Simulation summary

a-InGaZnO4 (cooling rate 270 K/ps), Zn atom (bonded to 4 O; 3.94 Å from the defect) at an O vacancy (charge 0; the missing O was bonded to 1 In, 2 Ga and 1 Zn; nearest metals In at 1.2 Å, Ga at 1.7 Å, Ga at 2.3 Å, Zn at 2.6 Å and In at 3.6 Å)
functional: r2SCAN
remark: not checked against measurements; a learned potential made the glass; with the core hole its sign may differ
initial-state Zn 1s core-level shift (CLS) from the mean Zn binding energy in the defect-free film: -0.15 eV
change in the atom's initial-state Zn 1s binding energy on introducing the defect: 0.20 eV